Simulation summary

[r2SCAN+rVV10] amorphous HfO2, reaction Hf-O + CH3OH → Hf-OCH3 + H-O of one molecule with one Hf-O bond, at one 1.92 Å bond picked for a low transition state, with the attacked Hf bonded to 7 O, and the leaving O to 2 Hf at an angle of 113° to the bond, in the product (remark: a learned potential made the glass; other bonds change too; the molecule falls apart with no barrier; the attacked bond doesn't fully break): Bader charge of the attacked Hf = 2.65 e, Bader charge of the leaving O = -1.28 e, Bader charge of the molecule's O = -1.24 e, Bader charge of the transferred H = 0.62 e
[r2SCAN+rVV10] non-crystalline Hf2Si2O5N2, reaction Hf-N + HF → Hf-F + H-N of one molecule with one Hf-N bond, at one 2 Å bond picked as typical, with the attacked Hf bonded to 5 O and 1 N, and the leaving N to 2 Si and 1 Hf at angles of 100° and 139° to the bond, before the molecule comes (remark: a learned potential made the glass): Bader charge of the attacked Hf = 2.53 e, Bader charge of the leaving N = -2.10 e
[r2SCAN+rVV10] non-crystalline HfSiO4, reaction Hf-O + H2 → Hf-H + H-O of one molecule with one Hf-O bond, saddle-point configuration, one Hf–O bond (2.1 Å) picked for low saddle-point energy, attacked Hf bound to 5 O, leaving O shared by 3 Hf, angles of 97° and 108° with this bond (remark: a learned potential made the glass; the attacked bond doesn't fully break): Bader charge of the attacked Hf = 2.55 e, Bader charge of the leaving O = -1.31 e, Bader charge of the molecule's attacking H = -0.51 e, Bader charge of the transferred H = 0.56 e
[r2SCAN+rVV10] non-crystalline HfAl2O5, reaction Hf-O + H2O → Hf-OH + H-O of one molecule with one Hf-O bond, at one 2 Å bond picked as typical, with the attacked Hf bonded to 7 O, and the leaving O to 1 Al and 2 Hf at angles of 103° and 121° to the bond, at the transition state (remark: a learned potential made the glass; other bonds change too; the attacked bond doesn't fully break): Bader charge of the attacked Hf = 2.62 e, Bader charge of the leaving O = -1.43 e, Bader charge of the molecule's O = -1.32 e, Bader charge of the transferred H = 0.66 e